Ba3CaMg [Cmcm] by PET-MAD-S 1.6 (machine-learned potential) → V/N 50.2 Å3/atom
ZnIn2GeN4 [Fmm2] by PBEsol → V/N 13.3 Å3/atom
barium magnesium germanide (Ba2Mg6Ge3) [P-62m] by r2SCAN → V/N 26.2 Å3/atom
ordered Hf0.5Ti0.5PdCuAl [P-4m2] by PET-MAD-S 1.6 (machine-learned potential) → V/N 14.9 Å3/atom
Au3SnSb2 [I4/mmm] by r2SCAN → V/N 23.3 Å3/atom
barium molybdenum oxide (BaMo2O6) [C2/m] by PBEsol → V/N 14.8 Å3/atom
magnesium nickel arsenide (MgNi6As4) [P-6m2] by r2SCAN → V/N 13.3 Å3/atom
titanium gallium carbide (Ti3GaC) [C2/m] by PET-MAD-S 1.6 (machine-learned potential) → V/N 14.2 Å3/atom
Be4Sn4P4Bi3Sb [P1] by HSE06 → V/N 24.2 Å3/atom
La3Sc3As2S [Cm] by PBEsol → V/N 24.6 Å3/atom
InAlBP3 [Pmn21] by r2SCAN → V/N 18.7 Å3/atom
Zr8Ni2AlGa [P422] by HSE06 → V/N 19.5 Å3/atom
Ag2TeI6 [P-31m] by r2SCAN+D3(BJ) → V/N 36.2 Å3/atom
BaSrMgZnN [Pmmm] by r2SCAN → V/N 25.9 Å3/atom
InGaSb2 [Pmn21] by PBEsol → V/N 31.5 Å3/atom
Ba2ZnNSb [P2_1/m] by HSE06 → V/N 28.8 Å3/atom